crystal & case & theory & remark & change in transition-state energy from the clean surface, with both energies relative to the gas [eV] \\
\hline
reaction Mo(PhEt)2* → Mo(cyclo[C(CHCH3)CHCHCHCHCH])(PhEt)* + H* on Mo(110) precovered with 9.1 NH per nm² & 1.75 nm² cell, PhEt: ethylbenzene & RPBE//rev-vdW-DF2 & the layer rearranges into a higher form than its reference, and a lower one may exist; it binds differently on the clean surface & 2.06 \\
SiH* → H* + Si* on SiCl-precovered Rh(111) (7.0 SiCl/nm²) & slab cell with a surface area of 1.01 nm² & RPBE//rev-vdW-DF2 & the barrier may be too high, as the path starts above the reactants' lowest state; the layer rearranges into a higher form than its reference, and a lower one may exist; the clean surface's value is doubtful & 0.75 \\
reaction Ru(cymene)(tmm)* → Ru(CH2C(CH)CH2)(cymene)* + H* on Ru(0001) precovered with 5.0 H per nm² & 1.59 nm² cell, cymene: p-cymene, tmm: trimethylenemethane & rev-vdW-DF2 & this method missed its lab check on clean surfaces' barriers; the search may have missed a lower arrangement of the layer; the clean surface's value is doubtful & 0.27 \\